Crystal & Space group & Case & Method & Remark & Result \\
\hline
Rb2MgCl2I2 & I4/mmm & - & DFT (r2SCAN) & - & directionally averaged hole effective mass (harmonic mean) 1.135 m_0 \\
IrCdRbCl6 & P312, #149 & - & OFR2 & doubtful & directionally averaged hole effective mass (harmonic mean) 3.026 m_0 \\
PdFr2H6 & Fm-3m, #225 & - & DFT (PBEsol) & - & directionally averaged hole effective mass (harmonic mean) 1.500 m_0; Voigt–Reuss–Hill shear modulus 5.11 GPa; Hill Young's modulus E_H 13.58 GPa; single-crystal elastic constant C11 20.00 GPa; single-crystal elastic constant C12 9.62 GPa \\
ScBiSe3 & P21/m & - & BEEF-vdW & - & directionally averaged hole effective mass (harmonic mean) 0.533 m_0 \\
Ga2Te2S3 & C2/m, #12 & - & rev-vdW-DF2 & - & directionally averaged hole effective mass (harmonic mean) 0.193 m_0; Voigt–Reuss–Hill shear modulus 12.22 GPa; Hill Young's modulus E_H 30.85 GPa; highest phonon frequency at q = 0 for the cell used in the calculation 317.1 cm⁻¹; ν (Hill average) 0.263 \\
Cd5SeTe4 & I-4m2 & - & PBEsol+D3 & - & directionally averaged hole effective mass (harmonic mean) 0.144 m_0 \\
RuMoTi2Sr4O12 & I4/mmm, #139 & - & DFT (r2SCAN) & doubtful & directionally averaged hole effective mass (harmonic mean) 3.020 m_0 \\
Ga5Al3C6 & Pm, #6 & - & DFT (LDA) & - & directionally averaged hole effective mass (harmonic mean) 0.477 m_0; optical transition energy (median) 4.945 eV \\
Sr3GeO & Imma, #74 & - & OFR2 & - & directionally averaged hole effective mass (harmonic mean) 0.128 m_0 \\
MgS2C2O6F6 & R-3 & sheet, 2 layers & r2SCAN+D3(BJ) & doubtful & directionally averaged hole effective mass (harmonic mean) 6.007 m_0 \\
Ca4BaSe5 & C2/m, #12 & - & AK13 & - & directionally averaged hole effective mass (harmonic mean) 0.643 m_0 \\
Sb2SeTe2 & P2/m & - & r2SCAN+D3(BJ) & - & directionally averaged hole effective mass (harmonic mean) 0.122 m_0 \\